With DFT-PBEsol, we obtain for monoclinic tin tungsten oxide (SnWO$_{5}$) [Cm] a bulk modulus K of 132 GPa.
Calculations on C14 Laves phase Fe$_{2}$Ta with RPBE yield a net magnetization of 0.8 Bohr magnetons per atom.
With HSE06@PBE, we obtain for orthorhombic sodium trisulfide (Na$_{2}$S$_{3}$) [Cmc2$_{1}$] a theoretical energy gap of 2.1 eV.
With DFT-PBEsol, we obtain for Zr2WC [P63/mmc] a D$_{calc}$ of 9.813 g/cm3, a ⟨d$_{NN}$⟩ of 2.447 Å, a unit cell dimension a of 3.137 Å, a lattice constant c of 15.03 Å and an average W-site bond length (12 nearest neighbors) of 3.074 Å.